DFT results

| crystal | symmetry | theory | mean Sn-site bond distance (CN = 3) [Å] |
|---|---|---|---|
| S1 Se3 Sn4 | Pm, monoclinic | r2SCAN+rVV10 | 2.737 |